Simulation summary

1. Cd5Se4Te2Zn in No. 8, neutral missing Te atom (next to 2 Cd and 2 Zn), 36 atoms per supercell, pure elements as reference: PBEsol ΔEf 2.46 eV
2. RbCuCl3 in I4/mmm, neutral Cl-on-Cu antisite (4-fold site), 30-atom cell, from the pure elements: SevenNet-l3i5+D3(BJ) (machine-learned potential) ΔEf 1.56 eV
3. Cd5MgS6 in No. 156, neutral missing Cd atom (site 5 of 5), 48 atoms per supercell, pure elements as reference: r2SCAN ΔEf 4.78 eV
4. CuMoTi2 in No. 225, neutral missing Ti atom, 32 atoms per supercell, pure elements as reference: PET-OMAD-S (machine-learned potential) ΔEf 3.06 eV
5. Ga3Ge2PtSr3 in No. 157, neutral Pt-on-Ga antisite, 27 atoms per supercell, pure elements as reference: r2SCAN ΔEf -0.30 eV
6. SnSi3CGe3 in Pmm2, neutral Ge-on-Sn antisite, 32-atom cell, from the pure elements: r2SCAN ΔEf -0.58 eV
7. NiCuAl3 in R3m, neutral Al vacancy (next to 6 Al, 3 Cu and 3 Ni), 35-atom cell, from the pure elements: PBEsol ΔEf 1.76 eV
8. Ga4TeSe3 in Pmn21, neutral Te vacancy, 32-atom cell, from the pure elements: rVV10 ΔEf 1.99 eV
9. Cu3Si in Pmmn, neutral Cu vacancy (site 2 of 2), 32-atom cell, Si-rich: HSE06 (remark: doubtful: it includes the strain energy of another functional's geometry) ΔEf 0.67 eV
10. ordered W0.5Mo1.5N in No. 115, neutral missing Mo atom (site 3 of 3), 24 atoms per supercell, pure elements as reference: PBEsol ΔEf 1.32 eV
11. Cd3S2Se in Immm, neutral H interstitial, 30-atom cell, from the pure elements: r2SCAN ΔEf 0.94 eV
12. In3Al2Sb5 in Cm, neutral Al-on-In antisite (site 1 of 2), 30-atom cell, from the pure elements: HSE06 (remark: doubtful: it includes the strain energy of another functional's geometry) ΔEf -0.07 eV
13. Al4GaInP6 in No. 156, neutral missing P atom (site 4 of 6), 48 atoms per supercell, pure elements as reference: r²SCAN+D4 ΔEf 4.57 eV
14. Bi2CaCu2O4Se2 in No. 139, neutral missing Se atom, 33 atoms per supercell, pure elements as reference: r²SCAN+D3(BJ) ΔEf 1.78 eV
15. K2IrF6 in P-3m1, neutral F vacancy, 27-atom cell, from the pure elements: PBEsol ΔEf 3.93 eV
16. Co3GeY2 in No. 194, neutral missing Y atom, 36 atoms per supercell, pure elements as reference: PBEsol (remark: doubtful: the cells may be in different spin or electronic states, so their differences needn't come from the stated change) ΔEf 1.74 eV